Calculated properties

Hf₂V₃Ni (#166) was studied in r2SCAN+rVV10, where its density of states within about 0.2 eV of the Fermi energy equals 0.866 states/eV per atom.

ruthenium diboride (#59) was studied in optB86b-vdW, where its density of states within about 0.2 eV of the Fermi energy equals 0.219 states/eV per atom.

BaSrAuAg (F-43m) was studied in HSE06, where its density of states within about 0.2 eV of the Fermi energy equals 0.682 states/eV per atom, its avg. Fermi velocity v_F equals 5.543 10⁵ m/s, its VRH shear modulus G equals 13.72 GPa, its E_Hill equals 35.56 GPa, its C11 equals 48.92 GPa and its C12 equals 19.01 GPa.

Ca₂RhCuGa (#44) (pressurized to 1 GPa) was studied in PBEsol, where its density of states within about 0.2 eV of the Fermi energy equals 0.510 states/eV per atom.

SrY₂P (#166) was studied in N12, where its density of states within about 0.2 eV of the Fermi energy equals 1.011 states/eV per atom and its avg. Fermi velocity v_F equals 2.441 10⁵ m/s.

ruthenium monosilicide (#62) was studied in LDA, where its density of states within about 0.2 eV of the Fermi energy equals 0.681 states/eV per atom.

Sr₂K₂NiO₂Se₂ (#139) was studied in r²SCAN, where its density of states within about 0.2 eV of the Fermi energy equals 0.100 states/eV per atom, its near-E_F spin polarization equals -61.29 % and its highest spin magnetic moment among all atomic sites equals 1.650 μ_B.

Within r2SCAN+SOC, Sc₃Pt₂Al (#71) (biaxially strained by -2% in the (001) plane) is found to have a density of states within about 0.2 eV of the Fermi energy of 0.541 states/eV per atom, an energy difference ΔE with respect to the unstrained lattice of 8.013 meV/atom and a direction-averaged in-plane stress σ_ip (positive for tension) of -3.549 GPa.

VRuPtAu (#47) (biaxially strained by +1.5% in the (100) plane) was studied in r²SCAN (remark: doubtful), where its density of states within about 0.2 eV of the Fermi energy equals 0.744 states/eV per atom, its avg. Fermi velocity v_F equals 3.236 10⁵ m/s, its near-E_F spin polarization equals 74.41 %, its highest spin magnetic moment among all atomic sites equals 1.688 μ_B, its energy difference ΔE with respect to the unstrained lattice equals 5.385 meV/atom and its direction-averaged in-plane stress σ_ip (positive for tension) equals 3.781 GPa.

ordered Si₂.₅Ge₁.₅C (#160) was studied in HSE06, where its density of states within about 0.2 eV of the Fermi energy equals 0.074 states/eV per atom.

Co₂FeSn (#123) was studied in HSE06, where its density of states within about 0.2 eV of the Fermi energy equals 0.196 states/eV per atom, its near-E_F spin polarization equals 16.26 %, its VRH shear modulus G equals 88.59 GPa, its E_Hill equals 218.2 GPa, its C11 equals 270.1 GPa and its C12 equals 43.51 GPa.

Within HISS, La₃CoSb (#221) is found to have a density of states within about 0.2 eV of the Fermi energy of 0.618 states/eV per atom.

Within AM05, TiCu2Al (Fm-3m) (-3% uniaxial strain along [110]) is found to have a density of states within about 0.2 eV of the Fermi energy of 0.418 states/eV per atom, an avg. Fermi velocity v_F of 4.888 10⁵ m/s, an energy difference ΔE with respect to the unstrained lattice of 5.901 meV/atom and a tension-positive uniaxial stress of -4.951 GPa.

Within HSE06, Ti₃NbMoSi₃ (#99) is found to have a density of states within about 0.2 eV of the Fermi energy of 0.456 states/eV per atom.

Within HSE06, SrZnInSi₂ (#44) is found to have a density of states within about 0.2 eV of the Fermi energy of 0.194 states/eV per atom.

Cu₂VS₄ (#111) was studied in LDA, where its density of states within about 0.2 eV of the Fermi energy equals 0.723 states/eV per atom.